| formula | space group | functional | result |
|---|---|---|---|
| Ga2PSb | R-3m, rhombohedral | DFT-LDA | calculated energy band gap 0.00 eV |
| Ti2AlC MAX phase | P63/mmc | PET-MAD-S 1.6 (machine-learned potential) | atomic volume 13.9 A^3/atom |